TASK on r2SCAN geometries gives the twin lamella three spacings thick on (111) in ZnS [F-43m] (both faces together, repeated every 56 Å) (remark: not checked against measurements; a shift away from the gap comes only from the repetition) a theoretical band gap reduction of -0.007 eV, a valence band maximum relative to that of the perfect crystal of 0.004 eV and a conduction band minimum relative to that of the pristine bulk of 0.011 eV.
HSE06 on r2SCAN geometries predicts that the shifted antiphase boundary on (110) in cubic ZnSe (zinc selenide) [F4̄3m, no. 216] (translation state displaced in-plane from the ideal structure, recurring with a period of 30 Å) (remark: not checked against measurements; a shift away from the gap comes only from the repetition) has a theoretical band gap reduction of 0.064 eV, a valence band maximum relative to that of the perfect crystal of 0.104 eV and a conduction band minimum relative to that of the pristine bulk of 0.040 eV.
DFT (r2SCAN) predicts that the coherent twin boundary on (111) in cubic GaN (gallium nitride) [F4̄3m, no. 216] (twinned by rotation, not reflection, boundary recurring every 34 Å) (remark: not checked against measurements; a shift away from the gap comes only from the repetition) has a theoretical band gap reduction of -0.006 eV, a valence band maximum relative to that of the perfect crystal of 0.006 eV and a conduction band minimum relative to that of the pristine bulk of 0.013 eV.
HSE06 on r2SCAN geometries predicts that the I1 stacking fault on (0001) in hexagonal BN (boron nitride) [P6₃mc, no. 186] (with a periodicity of 48 Å) (remark: a shift away from the gap comes only from the repetition) has a theoretical band gap reduction of -0.051 eV, a valence band maximum relative to that of the perfect crystal of -0.003 eV and a conduction band minimum relative to that of the pristine bulk of 0.048 eV.
HSE06 on r2SCAN geometries predicts that the shifted antiphase boundary on (110) in cubic SiC (silicon carbide) [F4̄3m, no. 216] (translation state displaced in-plane from the ideal structure, recurring with a period of 30 Å) (remark: not checked against measurements; a shift away from the gap comes only from the repetition; not converged with the faults' spacing) has a theoretical band gap reduction of 0.069 eV, a valence band maximum relative to that of the perfect crystal of 0.149 eV and a conduction band minimum relative to that of the pristine bulk of 0.080 eV.
HSE06 on r2SCAN geometries gives the inclusion of four cubically stacked layers on (0001) in hexagonal BeO (beryllium oxide) [P6₃mc, no. 186] (two interfaces together, periodic repeat of 52 Å) (remark: not checked against measurements) a theoretical band gap reduction of 0.650 eV, a valence band maximum relative to that of the perfect crystal of 0.098 eV, a conduction band minimum relative to that of the pristine bulk of -0.553 eV and a theoretical E_g without the fault of 9.564 eV.
DFT (r2SCAN) predicts that the antiphase boundary on (110) in BAs [F-43m] (after sliding sideways from the ideal structure, under 3% tensile strain along the plane's normal, counting the work against that constant stress, repeated every 32 Å) (remark: not checked against measurements) has a theoretical band gap reduction of 0.075 eV, a valence band maximum relative to that of the perfect crystal of 0.026 eV and a conduction band minimum relative to that of the pristine bulk of -0.049 eV.
TASK on r2SCAN geometries gives the intrinsic stacking fault on (111) in cubic InAs (indium arsenide) [F4̄3m, no. 216] (with a periodicity of 49 Å) (remark: not checked against measurements; a shift away from the gap comes only from the repetition) a theoretical band gap reduction of -0.005 eV, a valence band maximum relative to that of the perfect crystal of 0.008 eV and a conduction band minimum relative to that of the pristine bulk of 0.012 eV.
TASK on r2SCAN geometries gives the shifted antiphase boundary on (110) in cubic ZnTe (zinc telluride) [F4̄3m, no. 216] (translation state displaced in-plane from the ideal structure, recurring with a period of 30 Å) (remark: not checked against measurements) a theoretical band gap reduction of 0.086 eV, a valence band maximum relative to that of the perfect crystal of 0.078 eV and a conduction band minimum relative to that of the pristine bulk of -0.008 eV.
DFT (r2SCAN) gives the coherent twin boundary on (111) in GaP [F-43m] (a rotation twin, under 3% compressive strain along the plane's normal, counting the work against that constant stress, repeated every 34 Å) (remark: not checked against measurements; a shift away from the gap comes only from the repetition) a theoretical band gap reduction of 0.013 eV, a valence band maximum relative to that of the perfect crystal of -0.008 eV and a conduction band minimum relative to that of the pristine bulk of -0.021 eV.
HSE06 on r2SCAN geometries predicts that the extrinsic stacking fault on (0001) in hexagonal Si (silicon) [P6₃/mmc, no. 194] (with a periodicity of 54 Å) (remark: a shift away from the gap comes only from the repetition) has a theoretical band gap reduction of -0.023 eV, a valence band maximum relative to that of the perfect crystal of -0.021 eV and a conduction band minimum relative to that of the pristine bulk of 0.002 eV.
DFT (r2SCAN) gives the coherent twin boundary on (111) in cubic AlAs (aluminum arsenide) [F4̄3m, no. 216] (periodic rotation twins 36 Å apart, stretched equally by 2% along both in-plane directions) (remark: not checked against measurements; a shift away from the gap comes only from the repetition) a theoretical band gap reduction of -0.043 eV, a valence band maximum relative to that of the perfect crystal of -0.001 eV and a conduction band minimum relative to that of the pristine bulk of 0.041 eV.